formula & system & method & remark & out-of-plane IR intensity per cell [km/mol] \\
\hline
α-cristobalite SiO$_2$(101) with a single-silanol density of 4.9 nm⁻² & band of the symmetric N-C stretch of CH3 bonded to N (one mode per cell) at the reacting site after the step O-Hf(C5H5)(NMe2)2* → O-HfH(C5H5)(NMe2)* + MeN=CH2 (earlier: HfCp(NMe2)3 binds at O-H and loses NMe2 as HNMe2), 1.6 nm² per periodic cell & rev-vdW-DF2 & not checked against measurements; the product may have lower forms & 13 \\